{"compound": "Sr2YPaP4", "space_group": "P2/m", "method": "r2SCAN+rVV10 shifted to the HSE06 gap", "long-wavelength refractive index": 3.36, "high-frequency dielectric constant": 11.3, "real refractive index (589 nm)": 3.61, "long-wavelength Δn": 0.251, "birefringence value (Δn) at λ = 589 nm": 0.439, "optical absorption edge at 1 μm⁻¹ (direct transitions only) [eV]": 0.96}
{"compound": "Ba2UO4", "space_group": "Pbam", "method": "r2SCAN+U", "m_h* along c [mₑ]": 3.1}
{"compound": "InBi", "space_group": "P63/m", "method": "r2SCAN+rVV10", "N(E_F) including spin-orbit coupling [per eV per atom]": 0.60}
{"compound": "CsMnGa2(PO4)3·2H2O", "space_group": "C2/c", "method": "r2SCAN+U", "effective density of states at the valence band edge at room temperature [per cm³]": 1e+21, "separation of the two highest valence bands in the VBM spin channel [eV]": 0.00, "energy offset to the valence-band maximum of the other spin channel [eV]": 1.41}
{"compound": "orthorhombic RbZnIF2", "space_group": "Cmcm, #63", "method": "r2SCAN+rVV10", "b-axis electron effective mass [mₑ]": 0.39, "electron effective mass along the c axis [mₑ]": 0.47, "conduction-band effective mass along a [mₑ]": 0.63}
{"compound": "monoclinic Zr4Rh3Pd", "space_group": "Pm, #6", "method": "r2SCAN", "absorption cross section per unit volume of a small sphere in water from 400 to 700 nm [μm²/μm³]": 12, "absorption cross section per unit volume of a small sphere in water from 700 to 1350 nm [μm²/μm³]": 5.1}
{"compound": "tetragonal KFe2As2", "space_group": "I4/mmm, #139", "method": "r2SCAN", "elastic stiffness constant C11 [GPa]": 75.8, "elastic stiffness constant C12 [GPa]": 21.5, "elastic stiffness constant C13 [GPa]": 21.6, "elastic stiffness constant C33 [GPa]": 50.0, "elastic stiffness constant C44 [GPa]": 19.0, "elastic stiffness constant C66 [GPa]": 35.5}
{"compound": "Bi6SnO12", "space_group": "R-3", "method": "r2SCAN", "6s-projected electron count per Bi site in the occupied bands": 1.7, "mean energy of the filled bismuth 6s states measured from the Fermi level [eV]": -8.31, "6p-projected electron count per Bi site in the occupied bands": 1.3, "mean energy of the filled bismuth 6p states measured from the Fermi level [eV]": -3.96, "5s-projected electron count per Sn site in the occupied bands": 0.6, "mean energy of the filled tin 5s states measured from the Fermi level [eV]": -6.58}
{"compound": "hexagonal Sr3AuAl3Ge2", "space_group": "P-62m, #189", "method": "r2SCAN", "bulk resistivity times mean free path along the axis where the product is largest [×10⁻¹⁶ Ω m²]": 54.4}
{"compound": "Chevrel phase CdMo6S8", "method": "r2SCAN", "plasma energy [eV]": 1.74, "rms band velocity at the Fermi level [×10⁵ m/s]": 1.86, "ρ_0λ product [×10⁻¹⁶ Ω m²]": 32.2, "minimum plasma energy ħω_p [eV]": 1.66, "largest principal plasma frequency [eV]": 1.88, "resistivity scaling figure of merit ρλ for the best axis [×10⁻¹⁶ Ω m²]": 28.3}
{"compound": "AcMg2In2", "space_group": "I4/mmm", "method": "r2SCAN", "V_zz(Ac) [×10²¹ V/m²]": 12.9, "quadrupole asymmetry parameter for actinium": 0.00, "V_zz(Mg) [×10²¹ V/m²]": -0.74, "quadrupole asymmetry parameter for magnesium": 0.00, "magnitude of the Mg quadrupole coupling constant [MHz]": 3.56, "highest ν_NQR(Mg) [MHz]": 1.07}
{"compound": "Au2ZnSn2", "space_group": "P21/m", "method": "r2SCAN", "remark": "metallic, and in good metals electrons carry most of the heat", "B/G": 4.09, "longitudinal sound velocity [km/s]": 3.01, "transverse elastic wave velocity v_t [km/s]": 1.29, "Debye velocity [km/s]": 1.46, "T_D [K]": 158, "κ_L,min [W/(m·K)]": 0.41}
{"compound": "tetragonal ZrRu5Al4", "space_group": "P4/mmm, #123", "method": "r2SCAN", "V_zz(Zr) [×10²¹ V/m²]": -1.68, "quadrupole asymmetry parameter for zirconium": 0.00, "magnitude of the Zr quadrupole coupling constant [MHz]": 7.13, "highest ν_NQR(Zr) [MHz]": 2.14}
{"compound": "monoclinic K5U2O4F9", "space_group": "C2/c, #15", "method": "r2SCAN", "m_e* (DOS) [mₑ]": 49, "effective density of states for electrons at room temperature [per cm³]": 8.7e+21, "gap to the next-higher conduction band [eV]": 0.00, "density of states effective mass of holes [mₑ]": 19, "effective density of states at the valence band edge at room temperature [per cm³]": 2.1e+21, "splitting of the top two valence bands [eV]": 0.00}
{"compound": "triclinic BaAg2GeTe3S", "space_group": "P1, #1", "method": "r2SCAN+rVV10", "4d-projected electron count per Ag site in the occupied bands": 9.9, "occupied Ag 4d band centre relative to the VBM [eV]": -4.32, "5p-projected electron count per Ba site in the occupied bands": 6.0, "occupied Ba 5p band centre relative to the VBM [eV]": -13.82, "4s-projected electron count per Ge site in the occupied bands": 1.4, "occupied Ge 4s band centre relative to the VBM [eV]": -10.09}
{"compound": "MgMn3Pd4", "space_group": "Fmmm", "method": "r2SCAN", "mean Bader atomic volume of magnesium [Å³]": 5.3, "mean Bader atomic volume of manganese [Å³]": 11.9, "mean Bader atomic volume of palladium [Å³]": 19.7}